According to a fit to the RPA's screening (on r2SCAN's bands), cesium zirconium oxide (Cs<sub>2</sub>Zr<sub>3</sub>O<sub>7</sub>) (space group No. 2) has a screening parameter μ of 1.32 Å⁻¹.
According to a fit to the RPA's screening (on r2SCAN's bands), SrSiP2 (space group I-42d) has a screening parameter μ of 1.24 Å⁻¹.
At the a fit to the RPA's screening (on r2SCAN's bands) level, LiAgI2 (space group I-42d) shows a screening parameter μ of 1.15 Å⁻¹.
At the a fit to the RPA's screening (on r2SCAN's bands) level, TlAsO<sub>3</sub> (space group No. 148) shows a screening parameter μ of 1.22 Å⁻¹.
According to a fit to the RPA's screening (on r2SCAN's bands), SrCaSi (space group Pnma) has a screening parameter μ of 1.14 Å⁻¹.
At the a fit to the RPA's screening (on r2SCAN's bands) level, sodium thallium chloride (NaTlCl<sub>3</sub>) (space group No. 146) shows a screening parameter μ of 1.20 Å⁻¹.
At the a fit to the RPA's screening (on r2SCAN's bands) level, samarium silver sulfide (SmAgS<sub>2</sub>) (space group No. 166) shows a screening parameter μ of 1.32 Å⁻¹.
At the a fit to the RPA's screening (on r2SCAN's bands) level, sodium aluminum telluride (NaAlTe<sub>2</sub>) (space group No. 122) shows a screening parameter μ of 1.08 Å⁻¹.
According to a fit to the RPA's screening (on r2SCAN's bands), GeTe (space group No. 186) has a screening parameter μ of 1.08 Å⁻¹.
At the a fit to the RPA's screening (on r2SCAN's bands) level, SbS<sub>2</sub> (space group No. 12) shows a screening parameter μ of 1.19 Å⁻¹.
At the a fit to the RPA's screening (on r2SCAN's bands) level, lithium calcium antimonide (LiCaSb) (space group No. 62) shows a screening parameter μ of 1.16 Å⁻¹.
According to a fit to the RPA's screening (on r2SCAN's bands), Hg<sub>2</sub>RbPBr<sub>2</sub> (space group No. 115) has a screening parameter μ of 1.14 Å⁻¹.
According to a fit to the RPA's screening (on r2SCAN's bands), Cs2TeSeS (space group Cc) has a screening parameter μ of 1.14 Å⁻¹.
At the a fit to the RPA's screening (on r2SCAN's bands) level, NaAsSe2 (space group Pm) shows a screening parameter μ of 1.13 Å⁻¹.
At the a fit to the RPA's screening (on r2SCAN's bands) level, CsTaO2F2 (space group P-62m) shows a screening parameter μ of 1.31 Å⁻¹.
At the a fit to the RPA's screening (on r2SCAN's bands) level, Zn<sub>2</sub>GeSiAs<sub>4</sub> (space group No. 82) shows a screening parameter μ of 1.21 Å⁻¹.
At the a fit to the RPA's screening (on r2SCAN's bands) level, SiAsCl<sub>2</sub> (space group No. 12) shows a screening parameter μ of 1.20 Å⁻¹.
At the a fit to the RPA's screening (on r2SCAN's bands) level, CaInBr3 (space group Cmcm) shows a screening parameter μ of 1.17 Å⁻¹.
At the a fit to the RPA's screening (on r2SCAN's bands) level, Li2B3N3I2 (space group P321) shows a screening parameter μ of 1.21 Å⁻¹.
At the a fit to the RPA's screening (on r2SCAN's bands) level, rock-salt CsF (space group Fm-3m) shows a screening parameter μ of 1.33 Å⁻¹.
According to a fit to the RPA's screening (on r2SCAN's bands), wurtzite BAs (space group P63mc) has a screening parameter μ of 1.36 Å⁻¹.
At the a fit to the RPA's screening (on r2SCAN's bands) level, BeNaBN<sub>2</sub> (space group No. 46) shows a screening parameter μ of 1.32 Å⁻¹.
According to a fit to the RPA's screening (on r2SCAN's bands), NaZn2GaTe4 (space group I-42m) has a screening parameter μ of 1.12 Å⁻¹.
According to a fit to the RPA's screening (on r2SCAN's bands), B3 BeSe has a screening parameter μ of 1.27 Å⁻¹.